First-principles data

Ta7S12 (space group C2/m) was studied in r2SCAN+D4, where its sliding energy barrier equals 1.69 meV/Å² and its interlayer sliding barrier (at the harder gap if there are two) equals 1.69 meV/Å².
tetragonal titanium telluride (Ti3Te2) (space group I4/mmm, no. 139) was studied in r2SCAN+rVV10, where its sliding energy barrier equals 5.97 meV/Å² and its interlayer sliding barrier (at the harder gap if there are two) equals 5.97 meV/Å².